Simulation summary

crystal	system	theory	remark	result
Pd segregated to the coincidence interface between Mo(001) and TiN(001)	Mo-site substitutional solute 1.8 Å off the interface plane, 1 solute per 0.79 nm², 8:9 surface-cell ratio, 45° in-plane rotation, TiN under -0.7% and -0.7% strain	r2SCAN	not checked against measurements; an idealized interface, with no sites tried inside the TiN	energy of the segregated solute minus that of the solute on a substitutional site in bulk Mo -2.66 eV
Si at the Σ11 (113)[1-10] STGB in bcc Mo	solute concentration at the boundary of 1 atom/0.99 nm²	RPBE	the same calculation in r2SCAN missed its lab check	segregation energy at the most stable site, relative to a substitutional site in bulk Mo (negative = favorable segregation) -1.26 eV